## TaNb₃Mo intermetallic in P-1
hybrid DFT (HSE06) results
calculated bandgap energy: 0.00 eV

## HgZn₅S₃Se₃ in Pmm2, neutral Se vacancy defect (site 1 of 3), supercell of 24 atoms
HSEsol+SOC results
calculated width of the largest electronic gap close to EF: 2.260 eV
calculated energy gap between occupied and unoccupied states: 2.260 eV

## lithium calcium silver arsenide Li₂CaAg₂As₂ in R-3m, (10-11) facet, slab thickness = 7.5 Å
SCAN+rVV10 results
EA: 3.25 eV

## Hf2SnSe4Te2 in P3m1, Ta substituting for Hf (next to 6 Se), 1 in 8
optB88-vdW results
electronic density of states near the Fermi level (within about 0.4 eV): 0.291 states/eV per atom

## HfRh2Ga in P4/mmm, neutral N interstitial, 32-atom cell, from the pure elements
hybrid DFT (HSE06) results
remark: doubtful: it includes the strain energy of another functional's geometry
formation energy: 0.60 eV

## Ta4AlSi in P4/mcc, neutral Ta vacancy, 24-atom cell
DFT (PBEsol) results
electronic density of states near the Fermi level (within about 0.4 eV): 0.584 states/eV per atom

## MgCr2Te4 in Fd-3m, neutral Cu interstitial, 28-atom cell, from the pure elements
r²SCAN+rVV10 results
remark: doubtful: it includes the strain energy of another functional's geometry
formation energy: 0.77 eV

## beryllium mercury telluride BeHg₃Te₄ in Amm2, I substitutional on Te (next to 1 Be and 3 Hg), 1/16 substitution
DFT (r2SCAN) results
substitutional energy: 0.29 eV

## La2Au in Pnma, (001) surface, 4.7 Å film
DFT (r2SCAN) results
specific surface energy: 0.74 J m-2

## TiIrAu intermetallic in C2/m
PET-OMAD-S (machine-learned potential) results
remark: without LO-TO splitting
maximum zone-center phonon frequency (no LO-TO splitting): 269 cm^-1

## ordered MoSe₀.₅Te₁.₅ in P2/m, atomically thin sheet, 1L
WC results
remark: doubtful
ionization potential (IP): 4.93 eV

## Ca₃Cu₄Ga₄ intermetallic in I-43m, (100) facet, slab thickness = 11.2 Å
HISS results
electronic density of states near the Fermi level (within about 0.2 eV): 0.492 states/eV per atom

## ZrTiSn intermetallic in P-62m
DFT (PBEsol) results
average volume per atom: 20.3 Å3/atom

## calcium lanthanum telluride CaLa₄Te₅ in I4/m, I substitutional on Te (next to 1 Ca and 5 La), 1/15 substitution
DFT (r2SCAN) results
electronic density of states near the Fermi level (within about 0.4 eV): 0.628 states/eV per atom

## MoRu₂Ni intermetallic, (100)-oriented film, film thickness ca. 8 Å, Miller–Bravais indices {11-20} in the hexagonal parent, Pt substitution at the outermost Ni positions
optB88-vdW results
electronic density of states near the Fermi level (within about 0.2 eV): 1.157 states/eV per atom

## CrPt intermetallic in P4/mmm, (101) facet, slab thickness = 13.0 Å
DFT (PBEsol) results
remark: not the ground state; doubtful
film thickness (nucleus to nucleus): 10.85 Å